DFT-PBEsol predicts that HfZrW2Ag2 (Imma) (remark: doubtful: the reference from which the result counts may be unsound) has a HfWAg–ZrWAg mixing energy (P4/nmm endmembers as reference) of -0.632 meV atom⁻¹.
DFT-HSE06 gives ordered Hf$_{0.25}$Zr$_{0.75}$WAg (#107) (remark: doubtful: it includes the strain energy of another functional's geometry) a HfWAg–ZrWAg mixing energy (P4/nmm endmembers as reference) of 0.903 meV atom⁻¹.